DFT results

crystal, case, method, remark, molecular adsorption energy (negative if bound) [eV]
a-Al2O3 with a surface OH coverage of 7.2 per nm², "2,2,6,6-tetramethyl-3,5-heptanedione (enol) adsorbed, surface cell area 2.22 nm²", rev-vdW-DF2//r2SCAN+rVV10, not checked against measurements; one patch of a glass that a learned potential made; the slab has a lower form, -1.27
amorphous Si3N4 with 4.3×10¹⁴ cm⁻² NH2 and 4.3×10¹⁴ cm⁻² NH, "MoO2Cl2 adsorbed on a full inhibitor layer of CF3C2H4SH (bound by CF3C2H4SH + NH2* → C3H4SF3* + NH3; 3.4 per nm²), less one molecule per cell,, surface cell area 1.16 nm²", optB88-vdW//r2SCAN+rVV10, not checked against measurements; one patch of a glass that a learned potential made; the reference layer relaxed to a lower form; the slab has a lower form, -0.90
"amorphous HfO2 with 6.7 OH per nm², carrying the product of O-H* + RuO4 → O-RuO3(OH)*", "H2 adsorbed, surface cell area 1.19 nm²", optB88-vdW//r2SCAN+rVV10, not checked against measurements; one patch of a glass that a learned potential made, -0.15
bare Mo(110), "MoO2Cl2 adsorbed on a full inhibitor layer of butylamine (bound by BuNH2 → C4H10N* + ½ H2; 5.9 per nm²), less one molecule per cell,, 1.54 nm² cell", optB88-vdW//r2SCAN+rVV10, "not checked against measurements; it binds more strongly between the inhibitors; the adsorbed precursor is ionized, so this holds only at about one per cell", -1.03